We ran PET-OMAD-S (machine-learned potential) on HgZn4S2Te3 (space group R3m) (+1% biaxial strain in the (0001) plane) and found that its strain energy E_s is 1.386 meV per atom and its mean in-plane normal stress in the tension-positive convention is 0.878 GPa.

We ran N12 on PdPt3Y2Zn2 (space group P3m1) and found that its V/N is 18 A^3/atom.

We ran r²SCAN on Co6Rh (space group C2/m) and found that its enthalpy of formation is 0.0 eV atom⁻¹.

When Nb2O5 (space group C2/m) (shear strain of +3% between the [001] and [010] directions) is calculated with HSE06, the theoretical band gap is 4.1 eV. Experiment gives unstrained Nb2O5 (amorphous) a band gap of 3.4 eV.

We ran PBEsol on Pr2Ti2O5S2 (space group I4/mmm) and found that its unit cell dimension a is 3.817 Å, its cell parameter along the c axis is 22.89 Å, its crystallographic density D_x is 5.194 g/cm^3 and its average nearest-neighbor distance ⟨d_NN⟩ is 2.168 Å.

When CuNb2O6 (space group P4_2/mnm) is calculated with HSE06, the maximum site-projected spin moment is 0.789 Bohr magnetons.

We ran optPBE-vdW on GaRh (space group P2_13) (ε_biax = -1% in the (001) plane) and found that its strain energy E_s is 2.548 meV per atom and its mean in-plane normal stress in the tension-positive convention is -2.625 GPa.

We ran LDA on Br7KMn2 (space group Cmmm) (remark: not the ground state) and found that its maximum site-projected spin moment is 3.816 Bohr magnetons.

We ran SevenNet-l3i5 (machine-learned potential) on CdO6SiZn3 (space group R3m) and found that its V/N is 12 A^3/atom.

We ran r²SCAN on Ba3FeO8Ru (space group R3m) and found that its DOS within ~0.4 eV of E_F is 0.381 states/eV per atom, its degree of spin polarisation around E_F is 3.53 % and its maximum site-projected spin moment is 2.922 Bohr magnetons.

When F6GaSc (space group R-3) is calculated with RPA@r²SCAN, the enthalpy of formation is -3.5 eV atom⁻¹.

We ran rev-vdW-DF2 on CaLaTe4Y2 (space group P2/m) (-0.8% strain applied along the [001] axis) and found that its theoretical band gap is 0.0 eV.